According to DFT (PBEsol), Na₂MgSnSSe₃ [Cm] has a G_VRH of 5.78 GPa, a Hill-averaged Young's modulus of 16.32 GPa, a ν (Hill average) of 0.413, a polycrystalline longitudinal sound velocity of 3.419 km s⁻¹ and a polycrystalline shear wave velocity of 1.318 km s⁻¹.

At the r²SCAN+D3(BJ) level, NbMo₂S₃Se₃ [P3m1] (+1% axial strain in the [11̄00] direction) shows a cell volume per atom of 19.6 A^3/atom.

According to optPBE-vdW, Cu₅CoPd₃Pt [Pmm2] has a magnetic moment of 0.20 μ_B/atom.

At the PET-OMat-S (machine-learned potential) level, Mn2Cu3Al [P4mm] (remark: without LO-TO splitting) shows a highest phonon wavenumber at q = 0 (without LO–TO splitting) of 294 1/cm.